{"compound": "Ag₇Y₂O₂Br₇Cl₂", "space_group": "P4/nmm, #129", "method": "DFT (r2SCAN)", "net magnetic moment [μB/atom]": 0.0}
{"compound": "SnGeAs3P", "space_group": "P2", "method": "hybrid DFT (HSE06)", "theoretical least direct gap [eV]": 1.68, "density [g/cm³]": 4.55}
{"compound": "GaScAs₂", "space_group": "Pmc2₁, #26", "method": "DD-r2SCANH with spin-orbit coupling", "excess of the least direct gap over the band gap by DD-r2SCANH [eV]": 0.35}
{"compound": "V₂NiBaK₂O₈", "space_group": "P3̄m1, #164", "method": "hybrid DFT (HSE06)", "theoretical band gap [eV]": 5.0}
{"compound": "AlAcO₃", "space_group": "Pm3̄m, #221", "system": "temperature: 300", "method": "DFT (r2SCAN)", "lattice thermal conductivity along c at 300 K by the Boltzmann equation in r2SCAN [W/(m K)]": 15.78}
{"compound": "Ga₂CaP₂", "space_group": "R3̄m, #166", "method": "HSE06 with spin-orbit coupling where it matters, over all directions", "mean electron effective mass [m_e]": 0.34}
{"compound": "TlSbSeS(021) surface", "space_group": "P1̄, #2", "method": "r2SCAN+rVV10", "surface energy [J/m2]": 0.3}
{"compound": "Al₂GeTe(110) surface", "space_group": "I4̄2d, #122", "method": "DFT (r2SCAN)", "surface energy [J/m2]": 0.7}
{"compound": "NaAgAl3Si", "space_group": "P4/nmm", "method": "DFT (r2SCAN)", "density [g/cm³]": 3.39, "energy above competing phases [meV/atom]": 14, "cohesive energy [eV/atom]": 3.31, "states at Fermi level [per eV per atom]": 0.17}
{"compound": "NbZrN₂(101̄2) surface", "space_group": "P6₃/mmc, #194", "method": "DFT (r2SCAN)", "surface energy [J/m2]": 1.6}
{"compound": "PaInO₃(210) surface", "space_group": "Pm3̄m, #221", "method": "DFT (r2SCAN)", "surface energy [J/m2]": 0.7}
{"compound": "PtGaSnIrS2", "space_group": "P21", "method": "hybrid DFT (HSE06)", "volume [Å³/atom]": 18}
{"compound": "Ba4CoOs2O12", "space_group": "R-3m", "method": "Meep, on r2SCAN", "wire-grid extinction ratio at 248 nm [dB]": 5.2, "wire-grid transmittance at 248 nm [%]": 65}
{"compound": "PON", "space_group": "Cc, #9", "method": "DFT (r2SCAN)", "volume [Å³/atom]": 12}
{"compound": "ReMo₂W(211) surface", "space_group": "Fm3̄m, #225", "method": "DFT (r2SCAN)", "surface energy [J/m2]": 3.2}
{"compound": "Cr₃O₅", "space_group": "C2/c, #15", "method": "r2SCAN+U", "largest atomic moment [μB]": 2.24, "magnetisation [T]": 1.18, "size of the spin polarisation at Fermi level [%]": 100, "lead of parallel spins over the best other order [meV per magnetic atom]": 15}
{"compound": "Ti₄B₄CN", "space_group": "R3̄m, #166", "method": "DFT (r2SCAN)", "shear modulus [GPa]": 208, "Young's modulus [GPa]": 494}
{"compound": "HgMg₂As₂", "space_group": "I4₁/acd, #142", "method": "DFT (r2SCAN)", "volume [Å³/atom]": 25}
{"compound": "InKTe₂", "space_group": "P3m1, #156", "method": "r2SCAN+rVV10", "density [g/cm³]": 4.40, "cohesive energy [eV/atom]": 2.77, "states at Fermi level [per eV per atom]": 0.18}
{"compound": "ZnNbTi₂B₄", "space_group": "P6̄m2, #187", "method": "DFT (r2SCAN)", "density [g/cm³]": 5.64, "energy above competing phases [meV/atom]": 136, "cohesive energy [eV/atom]": 5.99, "states at Fermi level [per eV per atom]": 0.34}
{"compound": "VReS4", "space_group": "Pnma", "method": "r2SCAN+rVV10", "shear modulus [GPa]": 32, "Young's modulus [GPa]": 79}
{"compound": "AlBa₂SbTe₅", "space_group": "Pnma, #62", "method": "r2SCAN+rVV10", "bulk modulus [GPa]": 26}
{"compound": "AlCu₃", "space_group": "I4/mmm, #139", "method": "DFT (PBEsol)", "bulk modulus [GPa]": 153}
{"compound": "MoZnO₂", "space_group": "P4₂/mmc, #131", "system": "temperature: 300", "method": "r2SCAN+U", "share of the heat-carrying phonons' scattering that is by four-phonon collisions at 300 K by the Boltzmann equation in r2SCAN+U [%]": 12.1, "free path beyond which half of the heat is carried at 300 K by the Boltzmann equation in r2SCAN+U [nm]": 52.9}